bare Si(100), with buckled dimers (p(2×2)), band of the N-C stretch of CH3 bonded to N (mixed with the rock of CH3 bonded to C; the lower in wavenumber of 2 such; 2 modes per cell) at the reacting site after the step Hf(NEtMe)4 → Hf(NEtMe)3* + NEtMe*, 1.2 nm² cell by DFT (PBEsol) (remark: the product may have lower forms) -> harmonic freq. (intensity-weighted avg.) 972 cm⁻¹
amorphous SiO<sub>2</sub> surface with 4.1 OH groups per nm², band of the Si-O stretch of OH bonded to Si (mixed with the motion of the slab's own bonds; the lower in wavenumber of 2 such; one mode per cell) at the reacting site before the step O-H* + O-Hf(C5H5)(NMe2)2* → (O)2Hf(C5H5)(NMe2)* + HNMe2 (earlier: HfCp(NMe2)3 binds at O-H and loses NMe2 as HNMe2), cell area 1.5 nm² by r2SCAN+rVV10 (remark: such values missed their lab check in r2SCAN+rVV10; one small patch, and a learned potential made the glass) -> ν̃_harm 925 cm⁻¹, harmonic vibrational frequency upon H-to-D isotopic substitution 923 cm⁻¹
β-silicon nitride, hydrogen–magnesium defect pair (H<sub>i</sub>–Mg<sub>Si</sub>), charge 0, Cs symmetry, local vibrational mode: the 3rd highest of 3 found about its light atoms, mostly of atoms other than the defect's H, in a phonon gap by PBEsol at r2SCAN's lattice (remark: its lab check passed, but had no case like this; may lie within the host's longitudinal optical band) -> ν<sub>harm</sub> 754 cm⁻¹
monoclinic hafnium oxide, nitrogen–zirconium defect pair (N<sub>i</sub>–Zr<sub>Hf</sub>), charge +1, C1 symmetry, local vibrational mode: the only one by DFT (r2SCAN) (remark: its lab check passed, but had no case like this) -> ν<sub>harm</sub> 878 cm⁻¹, ν̃_harm (¹⁴N → ¹⁵N at the defect's N) 864 cm⁻¹, ¹⁸O-labelled mode wavenumber in the harmonic approximation (label replacing one ¹⁶O at 1.46 Å from the N of the defect) 863 cm⁻¹